Computed values

Zr$_4$C$_3$O (C2/m) by r2SCAN meta-GGA => bulk modulus 224 GPa
Cu2CdSiSe3S (Cm) by HSE06 hybrid DFT => static permittivity 9.5